Cs6SbTe5O11F7 [P-1, #2]
functional: derived from HSE06, and from the study of self-trapping (r²SCAN+rVV10, with the carrier's self-interaction removed), with any spin-orbit correction
calculated energy gap, corrected for any spin-orbit coupling, minus the depth of the self-trapped hole (STH) state measured from the VBM: 2.37 eV

MgZn8GeF20 [C2/m, #12]
functional: derived from HSE06, and from the study of self-trapping (r²SCAN, with the carrier's self-interaction removed), with any spin-orbit correction
calculated energy gap, corrected for any spin-orbit coupling, minus the depth of the self-trapped hole (STH) state measured from the VBM: 1.33 eV

K8Zn8Mo12O47(O2) [P1, #1]
functional: derived from HSE06, and from the study of self-trapping (r²SCAN, with the carrier's self-interaction removed), with any spin-orbit correction
calculated energy gap, corrected for any spin-orbit coupling, minus the depth of the self-trapped hole (STH) state measured from the VBM: 1.59 eV

LiCu4Mg5(SO4)5F5 [P-1, #2]
functional: derived from HSE06, and from the study of self-trapping (r²SCAN, with the carrier's self-interaction removed), with any spin-orbit correction
calculated energy gap, corrected for any spin-orbit coupling, minus the depth of the self-trapped hole (STH) state measured from the VBM: 1.50 eV

SrCaBiTaO6 [R3, #146]
functional: derived from HSE06, and from the study of self-trapping (r²SCAN, with the carrier's self-interaction removed), with any spin-orbit correction
calculated energy gap, corrected for any spin-orbit coupling, minus the depth of the self-trapped hole (STH) state measured from the VBM: 3.02 eV

K16ZnO2(CN2)7 [C2/m, #12]
functional: derived from HSE06, and from the study of self-trapping (r²SCAN+rVV10, with the carrier's self-interaction removed), with any spin-orbit correction
calculated energy gap, corrected for any spin-orbit coupling, minus the depth of the self-trapped hole (STH) state measured from the VBM: 2.96 eV

K4(HNO3)3(NO3)4 [P1, #1]
functional: derived from HSE06, and from the study of self-trapping (r²SCAN+rVV10, with the carrier's self-interaction removed), with any spin-orbit correction
calculated energy gap, corrected for any spin-orbit coupling, minus the depth of the self-trapped hole (STH) state measured from the VBM: 2.66 eV

Li11Nb3WO15(O2) [Cm, #8]
functional: derived from HSE06, and from the study of self-trapping (r²SCAN, with the carrier's self-interaction removed), with any spin-orbit correction
calculated energy gap, corrected for any spin-orbit coupling, minus the depth of the self-trapped hole (STH) state measured from the VBM: 2.10 eV